Formula & Space group & System & Method & Remark & Result \\
\hline
InBiSe$_{3}$ & R3m, rhombohedral & p-type transport & HSE06 + SOC & - & peak thermoelectric power factor per relaxation time at 300 K for a thermopower magnitude of 100 μV/K or more 3.0 ×10¹⁰ W/(m K² s); peak thermoelectric power factor per relaxation time at 600 K for a thermopower magnitude of 100 μV/K or more 19 ×10¹⁰ W/(m K² s) \\
ordered Ge$_{0.1875}$Si$_{0.8125}$ & P1, triclinic & p-type transport & r²SCAN + SOC & The undoped crystal's own electrons and holes change the coefficient by 10 μV/K or more up to 10¹⁹ per cm³ at 900 K, and the second set's often at heavier doping and lower temperature too. Those values hang on the gap, and on giving electrons and holes the same relaxation time. r2SCAN usually makes a gap too narrow. HSE06 gives these bands a gap of 1.06 eV & maximum S²σ/τ at 300 K 13 ×10¹⁰ W/(m K² s); maximum S²σ/τ at 600 K 35 ×10¹⁰ W/(m K² s); maximum S²σ/τ at 900 K 58 ×10¹⁰ W/(m K² s) \\
ZnAg$_{2}$SiSe$_{4}$ & I-4, tetragonal & n-type carriers & r²SCAN + SOC & - & maximum S²σ/τ at 300 K 1.5 ×10¹⁰ W/(m K² s); maximum S²σ/τ at 600 K 4.0 ×10¹⁰ W/(m K² s); maximum S²σ/τ at 900 K 7.2 ×10¹⁰ W/(m K² s) \\
tin(II) oxide carbodiimide & Pccn, orthorhombic & n-type carriers & HSE06 + SOC & - & peak thermoelectric power factor per relaxation time at 300 K for a thermopower magnitude of 100 μV/K or more 5.8 ×10¹⁰ W/(m K² s); peak thermoelectric power factor per relaxation time at 600 K for a thermopower magnitude of 100 μV/K or more 21 ×10¹⁰ W/(m K² s) \\
2H-silver cobaltite & - & n-type carriers & r²SCAN+U + SOC & - & maximum S²σ/τ at 300 K 21 ×10¹⁰ W/(m K² s); maximum S²σ/τ at 600 K 60 ×10¹⁰ W/(m K² s); maximum S²σ/τ at 900 K 100 ×10¹⁰ W/(m K² s) \\
Sn$_{2}$TiBa$_{3}$O$_{9}$ & P-3m1, trigonal & n-type carriers & r²SCAN + SOC & - & maximum S²σ/τ at 300 K 11 ×10¹⁰ W/(m K² s); maximum S²σ/τ at 600 K 17 ×10¹⁰ W/(m K² s); maximum S²σ/τ at 900 K 20 ×10¹⁰ W/(m K² s) \\
Pb2As3O6Br & P21/m & holes & r²SCAN + SOC & - & maximum S²σ/τ at 300 K 6.6 ×10¹⁰ W/(m K² s); maximum S²σ/τ at 600 K 8.5 ×10¹⁰ W/(m K² s); maximum S²σ/τ at 900 K 11 ×10¹⁰ W/(m K² s) \\
SrSi$_{6}$N$_{8}$ & Imm2, orthorhombic & p-type transport & r²SCAN + SOC & - & maximum S²σ/τ at 300 K 24 ×10¹⁰ W/(m K² s); maximum S²σ/τ at 600 K 37 ×10¹⁰ W/(m K² s); maximum S²σ/τ at 900 K 42 ×10¹⁰ W/(m K² s) \\
Ruddlesden–Popper Ti$_{2}$Sr$_{3}$O$_{7}$ & I4/mmm, tetragonal & n-type carriers & HSE06 + SOC & - & maximum S²σ/τ at 300 K 8.1 ×10¹⁰ W/(m K² s); maximum S²σ/τ at 600 K 20 ×10¹⁰ W/(m K² s); maximum S²σ/τ at 900 K 31 ×10¹⁰ W/(m K² s) \\
AlAuTe & C2/m, monoclinic & p-type transport & HSE06 + SOC & - & maximum S²σ/τ at 300 K 3.5 ×10¹⁰ W/(m K² s); maximum S²σ/τ at 600 K 12 ×10¹⁰ W/(m K² s); maximum S²σ/τ at 900 K 22 ×10¹⁰ W/(m K² s) \\
cadmium(II) sulfate & Cmcm, orthorhombic & p-type transport & HSE06 + SOC & - & maximum S²σ/τ at 300 K 12 ×10¹⁰ W/(m K² s); maximum S²σ/τ at 600 K 30 ×10¹⁰ W/(m K² s); maximum S²σ/τ at 900 K 40 ×10¹⁰ W/(m K² s) \\
In$_{2}$ZnSe$_{2}$S$_{2}$ & P1, triclinic & p-type transport & r²SCAN + SOC & - & maximum S²σ/τ at 300 K 9.0 ×10¹⁰ W/(m K² s); maximum S²σ/τ at 600 K 31 ×10¹⁰ W/(m K² s); maximum S²σ/τ at 900 K 53 ×10¹⁰ W/(m K² s) \\
MoInO$_{4}$F & C2/m, monoclinic & n-type carriers & HSE06 + SOC & - & maximum S²σ/τ at 300 K 11 ×10¹⁰ W/(m K² s); maximum S²σ/τ at 600 K 19 ×10¹⁰ W/(m K² s); maximum S²σ/τ at 900 K 22 ×10¹⁰ W/(m K² s) \\
SrSnSe2 & Cm & holes & r²SCAN + SOC & The undoped crystal's own electrons and holes change the coefficient by 10 μV/K or more up to 10¹⁸ per cm³ at 600 K and up to 10¹⁹ at 900 K, and the second set's often at heavier doping and lower temperature too. Those values hang on the gap, and on giving electrons and holes the same relaxation time. r2SCAN usually makes a gap too narrow. HSE06 gives these bands a gap of 0.62 eV & peak thermoelectric power factor per relaxation time at 300 K for a thermopower magnitude of 100 μV/K or more 3.1 ×10¹⁰ W/(m K² s); peak thermoelectric power factor per relaxation time at 600 K for a thermopower magnitude of 100 μV/K or more 23 ×10¹⁰ W/(m K² s) \\
C$_{10}$H$_{8}$AgClN$_{2}$ & C2/c, monoclinic & p-type transport & HSE06 + SOC & - & maximum S²σ/τ at 300 K 19 ×10¹⁰ W/(m K² s); maximum S²σ/τ at 600 K 27 ×10¹⁰ W/(m K² s); maximum S²σ/τ at 900 K 31 ×10¹⁰ W/(m K² s) \\
ordered SrTe$_{0.8}$S$_{0.2}$ & I4/mmm, tetragonal & n-type carriers & r²SCAN + SOC & - & maximum S²σ/τ at 300 K 9.4 ×10¹⁰ W/(m K² s); maximum S²σ/τ at 600 K 26 ×10¹⁰ W/(m K² s); maximum S²σ/τ at 900 K 46 ×10¹⁰ W/(m K² s) \\